First-principles data

Task: estimate the PET-MAD, harmonic, on a structure that the potential relaxed and DFT didn't result for Rh2ZrS5 [Cmcm].
Answer: lowest Γ-point optical phonon frequency from a machine-learned potential (negative if imaginary) 45 cm-1, ML-potential frequency of the top Gamma-point phonon excluding the LO shift 386 cm-1, lowest phonon frequency at cell-doubling wavevectors from a machine-learning potential (negative if imaginary) 9 cm-1, most negative phonon frequency (MLIP, 0 if no imaginary modes) 0 cm-1, maximum phonon frequency (machine-learning potential) 387 cm-1 and average phonon frequency from a machine-learning interatomic potential 227 cm-1

Q: What does PET-MAD, harmonic, on a structure that the potential relaxed and DFT didn't give for Bi4O5S [P2/c]?
A: The lowest Γ-point optical phonon frequency from a machine-learned potential (negative if imaginary) is -18 cm-1, the ML-potential frequency of the top Gamma-point phonon excluding the LO shift is 577 cm-1, the lowest phonon frequency at cell-doubling wavevectors from a machine-learning potential (negative if imaginary) is -22 cm-1, the most negative phonon frequency (MLIP, 0 if no imaginary modes) is -22 cm-1 and the maximum phonon frequency (machine-learning potential) is 590 cm-1.

Q: What does PET-MAD, harmonic, on a structure that the potential relaxed and DFT didn't give for PtWSe3 [P312]?
A: The lowest Γ-point optical phonon frequency from a machine-learned potential (negative if imaginary) is -1 cm-1, the ML-potential frequency of the top Gamma-point phonon excluding the LO shift is 312 cm-1, the lowest phonon frequency at cell-doubling wavevectors from a machine-learning potential (negative if imaginary) is -1 cm-1 and the maximum phonon frequency (machine-learning potential) is 312 cm-1.

Task: estimate the PET-OMat, harmonic, on a structure that the potential relaxed and DFT didn't result for SrNbWO6 [Pmn21].
Answer: lowest Γ-point optical phonon frequency from a machine-learned potential (negative if imaginary) -305 cm-1, ML-potential frequency of the top Gamma-point phonon excluding the LO shift 824 cm-1, lowest phonon frequency at cell-doubling wavevectors from a machine-learning potential (negative if imaginary) -306 cm-1, most negative phonon frequency (MLIP, 0 if no imaginary modes) -306 cm-1 and maximum phonon frequency (machine-learning potential) 836 cm-1

Task: estimate the PET-OMat, harmonic, on a structure that the potential relaxed and DFT didn't result for InTiF4 [C2/c].
Answer: lowest Γ-point optical phonon frequency from a machine-learned potential (negative if imaginary) 34 cm-1, ML-potential frequency of the top Gamma-point phonon excluding the LO shift 455 cm-1, lowest phonon frequency at cell-doubling wavevectors from a machine-learning potential (negative if imaginary) 22 cm-1, most negative phonon frequency (MLIP, 0 if no imaginary modes) 0 cm-1, maximum phonon frequency (machine-learning potential) 554 cm-1 and average phonon frequency from a machine-learning interatomic potential 213 cm-1

Q: What does PET-OMat, harmonic, on a structure that the potential relaxed and DFT didn't give for Cu4MgO3 [Pmm2]?
A: The lowest Γ-point optical phonon frequency from a machine-learned potential (negative if imaginary) is 6 cm-1, the ML-potential frequency of the top Gamma-point phonon excluding the LO shift is 644 cm-1, the lowest phonon frequency at cell-doubling wavevectors from a machine-learning potential (negative if imaginary) is -77 cm-1, the most negative phonon frequency (MLIP, 0 if no imaginary modes) is -77 cm-1 and the maximum phonon frequency (machine-learning potential) is 644 cm-1.

Task: estimate the PET-MAD, harmonic, on a structure that the potential relaxed and DFT didn't result for AlMo3O6 [R-3].
Answer: lowest Γ-point optical phonon frequency from a machine-learned potential (negative if imaginary) 135 cm-1, ML-potential frequency of the top Gamma-point phonon excluding the LO shift 794 cm-1, lowest phonon frequency at cell-doubling wavevectors from a machine-learning potential (negative if imaginary) 72 cm-1, most negative phonon frequency (MLIP, 0 if no imaginary modes) 0 cm-1, maximum phonon frequency (machine-learning potential) 794 cm-1 and average phonon frequency from a machine-learning interatomic potential 395 cm-1

Q: What does PET-MAD, harmonic, on a structure that the potential relaxed and DFT didn't give for AgZn3ScSe5 [P3m1]?
A: The lowest Γ-point optical phonon frequency from a machine-learned potential (negative if imaginary) is 28 cm-1, the ML-potential frequency of the top Gamma-point phonon excluding the LO shift is 282 cm-1, the lowest phonon frequency at cell-doubling wavevectors from a machine-learning potential (negative if imaginary) is 17 cm-1, the most negative phonon frequency (MLIP, 0 if no imaginary modes) is 0 cm-1, the maximum phonon frequency (machine-learning potential) is 284 cm-1 and the average phonon frequency from a machine-learning interatomic potential is 144 cm-1.

Task: estimate the PET-MAD, harmonic, on a structure that the potential relaxed and DFT didn't result for LaCuSiTe4 [P4/nbm].
Answer: lowest Γ-point optical phonon frequency from a machine-learned potential (negative if imaginary) 44 cm-1, ML-potential frequency of the top Gamma-point phonon excluding the LO shift 364 cm-1, lowest phonon frequency at cell-doubling wavevectors from a machine-learning potential (negative if imaginary) 26 cm-1, most negative phonon frequency (MLIP, 0 if no imaginary modes) 0 cm-1, maximum phonon frequency (machine-learning potential) 367 cm-1 and average phonon frequency from a machine-learning interatomic potential 132 cm-1

Task: estimate the PET-OMat, harmonic, on a structure that the potential relaxed and DFT didn't result for Y2ZnRuO6 [P21/m].
Answer: lowest Γ-point optical phonon frequency from a machine-learned potential (negative if imaginary) 103 cm-1, ML-potential frequency of the top Gamma-point phonon excluding the LO shift 644 cm-1, lowest phonon frequency at cell-doubling wavevectors from a machine-learning potential (negative if imaginary) 32 cm-1, most negative phonon frequency (MLIP, 0 if no imaginary modes) 0 cm-1, maximum phonon frequency (machine-learning potential) 667 cm-1 and average phonon frequency from a machine-learning interatomic potential 320 cm-1

Q: What does PET-MAD, harmonic, on a structure that the potential relaxed and DFT didn't give for YAu3S3 [P2/c]?
A: The lowest Γ-point optical phonon frequency from a machine-learned potential (negative if imaginary) is 12 cm-1, the ML-potential frequency of the top Gamma-point phonon excluding the LO shift is 397 cm-1, the lowest phonon frequency at cell-doubling wavevectors from a machine-learning potential (negative if imaginary) is 7 cm-1, the most negative phonon frequency (MLIP, 0 if no imaginary modes) is 0 cm-1, the maximum phonon frequency (machine-learning potential) is 398 cm-1 and the average phonon frequency from a machine-learning interatomic potential is 169 cm-1.

Q: What does PET-MAD, harmonic, on a structure that the potential relaxed and DFT didn't give for Hf2GeN4 [I-42d]?
A: The lowest Γ-point optical phonon frequency from a machine-learned potential (negative if imaginary) is 89 cm-1, the ML-potential frequency of the top Gamma-point phonon excluding the LO shift is 814 cm-1, the lowest phonon frequency at cell-doubling wavevectors from a machine-learning potential (negative if imaginary) is 72 cm-1, the most negative phonon frequency (MLIP, 0 if no imaginary modes) is 0 cm-1, the maximum phonon frequency (machine-learning potential) is 862 cm-1 and the average phonon frequency from a machine-learning interatomic potential is 399 cm-1.

Q: What does PET-MAD, harmonic, on a structure that the potential relaxed and DFT didn't give for BaCu3SbO5 [P2/m]?
A: The lowest Γ-point optical phonon frequency from a machine-learned potential (negative if imaginary) is 24 cm-1, the ML-potential frequency of the top Gamma-point phonon excluding the LO shift is 727 cm-1, the lowest phonon frequency at cell-doubling wavevectors from a machine-learning potential (negative if imaginary) is -32 cm-1, the most negative phonon frequency (MLIP, 0 if no imaginary modes) is -32 cm-1 and the maximum phonon frequency (machine-learning potential) is 783 cm-1.

Task: estimate the PET-MAD, harmonic, on a structure that the potential relaxed and DFT didn't result for ScGaTe2Se [Pnma].
Answer: lowest Γ-point optical phonon frequency from a machine-learned potential (negative if imaginary) 27 cm-1, ML-potential frequency of the top Gamma-point phonon excluding the LO shift 258 cm-1, lowest phonon frequency at cell-doubling wavevectors from a machine-learning potential (negative if imaginary) 21 cm-1, most negative phonon frequency (MLIP, 0 if no imaginary modes) 0 cm-1, maximum phonon frequency (machine-learning potential) 267 cm-1 and average phonon frequency from a machine-learning interatomic potential 137 cm-1

Q: What does PET-MAD, harmonic, on a structure that the potential relaxed and DFT didn't give for Mo3PN4 [R3m]?
A: The lowest Γ-point optical phonon frequency from a machine-learned potential (negative if imaginary) is 54 cm-1, the ML-potential frequency of the top Gamma-point phonon excluding the LO shift is 967 cm-1, the lowest phonon frequency at cell-doubling wavevectors from a machine-learning potential (negative if imaginary) is 27 cm-1, the most negative phonon frequency (MLIP, 0 if no imaginary modes) is 0 cm-1, the maximum phonon frequency (machine-learning potential) is 967 cm-1 and the average phonon frequency from a machine-learning interatomic potential is 416 cm-1.

Q: What does PET-MAD, harmonic, on a structure that the potential relaxed and DFT didn't give for InWN3 [C2/m]?
A: The lowest Γ-point optical phonon frequency from a machine-learned potential (negative if imaginary) is 68 cm-1, the ML-potential frequency of the top Gamma-point phonon excluding the LO shift is 953 cm-1, the lowest phonon frequency at cell-doubling wavevectors from a machine-learning potential (negative if imaginary) is 51 cm-1, the most negative phonon frequency (MLIP, 0 if no imaginary modes) is 0 cm-1, the maximum phonon frequency (machine-learning potential) is 993 cm-1 and the average phonon frequency from a machine-learning interatomic potential is 375 cm-1.